Simulation summary

[r2SCAN+rVV10] amorphous HfO2 with 6.7 OH per nm², C atom (bonded to 3 F and C; C-F 1.33 to 1.38 Å, C-C 1.51 Å) of intact adsorbed hexafluoroacetylacetone (enol), coverage 0.84 per nm² (remark: one small patch, and a learned potential made the glass; at best metastable, as a reacted form is lower; a bond of the surface opens): height z (z = 0 at the top heavy atom of the adsorbate-free surface) = 0.8 Å
[r2SCAN+rVV10] non-crystalline SiO2 carrying 4.1 OH per nm² of surface, C atom (in C8H18MoN2; bonded to N and 3 C; C-N 1.44 Å, C-C 1.53 Å) of the adsorbed product of the step O-H* + O-Mo(NtBu)2(NMe2)* → (O)2Mo(NtBu)2* + HNMe2 (earlier: Mo(NtBu)2(NMe2)2 binds at O-H and loses NMe2 as HNMe2), 0.69 nm⁻² coverage (remark: one small patch, and a learned potential made the glass; the surface is metastable, as it has a lower form; the product may have lower forms): height z (z = 0 at the top heavy atom of the adsorbate-free surface) = 3.1 Å
[r2SCAN+rVV10] am-Al2O3 with a surface F concentration of 7.2 at./nm², F atom (bonded to Mo; F-Mo 1.80 Å) of intact adsorbed MoF6, 0.90 nm⁻² coverage (remark: one small patch, and a learned potential made the glass; the surface is metastable, as it has a lower form; at best metastable, as a reacted form is lower): height z (z = 0 at the top heavy atom of the adsorbate-free surface) = 2.8 Å
[r2SCAN+rVV10] non-crystalline InGaZnO4 carrying 6.9 OH per nm² of surface, Cl atom (bonded to Si; Cl-Si 2.15 Å) of intact adsorbed SiHCl3, 0.86 nm⁻² coverage (remark: one small patch, and a learned potential made the glass; the surface is metastable, as it has a lower form; at best metastable, as a reacted form is lower; a bond of the surface opens): height z (z = 0 at the top heavy atom of the adsorbate-free surface) = 1.3 Å
[r2SCAN+rVV10] β-Si3N4(0001) (6.0 NH2/nm², 6.0 NH/nm²), C atom (in C5MoO5; bonded to O and Mo; C-O 1.15 Å, C-Mo 2.04 Å; one of 4 alike) of the adsorbed product of the step Mo(CO)6 → Mo(CO)5* + CO, 0.67 nm⁻² coverage (remark: the product may have lower forms): height z (z = 0 at the top heavy atom of the adsorbate-free surface) = 2.4 Å